{"compound": "TlAuS2", "space_group": "I-42d, no. 122", "method": "optB86b-vdW", "E_f [eV/atom]": 0.00}
{"compound": "MgIn3N4", "space_group": "P-43m", "method": "r²SCAN+rVV10", "cell volume per atom [Å³/atom]": 14.9}
{"compound": "TiSi2C3", "space_group": "R3m", "system": "(11-26) surface", "method": "r2SCAN", "remark": "may be polar", "surface energy γ [J/m2]": 2.58}
{"compound": "α-RuP4", "space_group": "P2_1/c, no. 14", "system": "temperature: 600, bands: hse06, carriers: holes, doping: 19", "method": "perturbation theory (r²SCAN)", "ion-clamped dielectric constant passed to AMSET": 15.9}